a-SiO2 with a free-OH surface coverage of 1.4 groups/nm², etch step (*O)2SiF2 + Cl2(g) → (*O)SiClF2 + *OCl (Cl2 breaking the Si-O back bond; once the site has reacted with 1 HF), cleavage of the 1.61 Å bond of the Si initially coordinated by F at 1.58 and 1.58 Å and O at 1.59 and 1.61 Å, cell area 1.45 nm² | r2SCAN+rVV10 (remark: one patch of a glass that a learned potential made; one site of one small amorphous model; other bonds change too; the surface is metastable, as it has a lower form; so low a frequency is only rough) | lower bound on the transition state's imaginary frequency 158 cm-1